DFT results

compound; case; functional; remark; result
amorphous Ga2O3; "O atom (of a hydroxyl; neighbours Ga at 1.89 Å (which has 4 O), Ga at 1.95 Å (5 O); H at 0.974 Å; 0.97 Å from the defect) at interstitial H (charge -1; as a hydroxyl; nearest metals Ga at 2.5 Å, Ga at 2.5 Å, Ga at 2.6 Å, Ga at 2.7 Å and Ga at 2.7 Å)"; r2SCAN ΔSCF; "a learned potential made the glass; metals trap two of the electrons, and in HSE06 such forms are almost never as stable as charge +1; includes a lasting rearrangement of the glass; without the cell's charged background, about 0.2 eV higher per unit of positive charge"; O 1s core-level shift (CLS) from the mean O binding energy in the pristine film 1.93 eV
a-InGaZnO4 (low density, 5.24 g/cc); "O atom (bonded to 2 In and 2 Zn; 3.83 Å from the defect) at interstitial H (charge -1; as a hydroxyl; nearest metals Zn at 2.7 Å, In at 2.8 Å, Ga at 2.8 Å, In at 3.0 Å and Zn at 3.1 Å)"; r2SCAN; "such values missed their lab check; a learned potential made the glass; metals trap two of the electrons, and in HSE06 such forms are almost never as stable as charge +1; includes a lasting rearrangement of the glass"; "C_Q (e²qQ/h) of ¹⁷O -2.29 MHz; electric field gradient asymmetry parameter 0.26"
dual cation-doped m-HfO2 (P21/c) with Gd on 12.5% and Si on 6.25% of cation sites and charge-compensating vacancies on 3.12% of O sites; stress-free, one quasi-random Hf26Gd4Si2O62 cell; r2SCAN; "not checked against measurements; 4f levels left out"; computed E_g (counting any defect levels) 4.24 eV
Cu (111), bare; "reaction [C6H6N]* + SiH2I2 → I* + [C6H6N]SiH2I at a full inhibitor layer of aniline (bound by aniline → C6H6N* + ½ H2; 5.4 per nm²), 1.48 nm² cell, gas at 10 Pa"; transition-state theory on optB88-vdW//r2SCAN+rVV10; "not checked against measurements; a lower path may exist; from a constrained structure, not a true saddle; with estimated vibrations"; log10 of the rate constant from the adsorbed state in s⁻¹ at 400 °C -22.3
gas-phase reaction MoOCl4 + Si(OOH)(OSiH3)3 → Mo(OOSi(OSiH3)3)(OH)Cl4; "second reactant: a molecular model of a hydroperoxide; surface modeled: silica"; transition-state theory with Eckart tunneling on ωB97M-V//ωB97X-D3(BJ); "not checked against measurements; another of the model's groups binds in the highest saddle, which may lie too low"; "base-10 logarithm of the high-pressure-limit probability of reaction per collision at 100 °C -21.9; base-10 logarithm of the high-pressure-limit probability of reaction per collision at 200 °C -19.1; base-10 logarithm of the high-pressure-limit probability of reaction per collision at 300 °C -17.2; base-10 logarithm of the high-pressure-limit probability of reaction per collision at 400 °C -15.8"
Cl/Si(100)-(2×1) at one Cl per dimer atom; reaction Cl* + SiH3Cl → H* + SiH2Cl2, 1.18 nm² cell, gas at 10 Pa; transition-state theory on rev-vdW-DF2//r2SCAN+rVV10; this method missed its lab check on sticking probabilities; "Arrhenius activation energy of the surface reaction starting from the adsorbed state at 250 °C 1.38 eV; log10 of the rate constant from the adsorbed state in s⁻¹ at 250 °C -2.2; log k_b (base 10, backward reaction, s⁻¹) at 250 °C -3.1; log10 of the probability of reaction per gas-surface collision at 250 °C -16.2"
gas-phase reaction Ru(EtCp)2 + HF → Ru(EtCp)F + EtCpH; -; r2SCAN-D4//PBE0-D3(BJ); "not checked against measurements; the saddle lies below the separated products; the barrier from the reactants' complex may be much higher"; one-step barrier height in enthalpy at 298 K with respect to the free reactants 135.5 kJ mol⁻¹
NH(ads) → H(ads) + N(ads) on Ru(0001) at 5.9 nm⁻² NH precoverage; 1.02 nm² cell; rev-vdW-DF2; not checked against measurements; ΔE_r (each adsorbed species calculated separately) -0.13 eV
reaction Al(CH3CH(CH2)CH3)(EtCp)* → Al(EtCp)* + CH3CH(CH2)CH3* on Al/Ni-terminated NiAl(110); -; harmonic transition-state theory on optB88-vdW//rev-vdW-DF2; the same calculation in rev-vdW-DF2 missed its lab check on barriers; "log10 of the forward rate coefficient in s⁻¹ at 200 °C 8.0; log10 of the forward rate coefficient in s⁻¹ at 300 °C 8.7; log10 of the forward rate coefficient in s⁻¹ at 400 °C 9.3; log10 of the reverse rate constant in s⁻¹ at 300 °C, per site at unit coverages 9.1"
WOI3_ads on tungsten (110); -; rev-vdW-DF2; some starts fell apart, so it may be short-lived; "shortest tungsten-tungsten bond from adsorbate to surface 2.49 Å; minimum adsorbate–surface I–W distance 2.79 Å; minimum adsorbate–surface O–W distance 1.95 Å; longest intra-adsorbate W-I bond length 3.02 Å; d_W–O of the adsorbed species 1.91 Å"
the 180° domain wall on (010) in polar orthorhombic (Pca21) Hf0.5Zr0.5O2; with the tetragonal pattern reversed and the polar layers in register, which is locally Pbca, cations ordered in planes that alternate along c, at -1% biaxial strain across the polar axis; HSE06 on r2SCAN+rVV10 geometries; not checked against measurements; "γ_DW -31.1 mJ/m²; barrier for the whole wall to move one step with oxygen crossing the cation plane 233.5 mJ/m²"
Hf-substituted rutile TiO2 (1 Hf_Ti per 8-f.u. cell); (001) film at 0% biaxial strain, space group C2/m, the ideal rutile cell's axes a ≤ b; r2SCAN+rVV10; not checked against measurements; "unit-cell dimension a 4.621 Å; b 4.621 Å; lattice constant c 2.987 Å; V/Z 31.88 Å3; maximum deviation of the cell angles from 90° 0.5 °"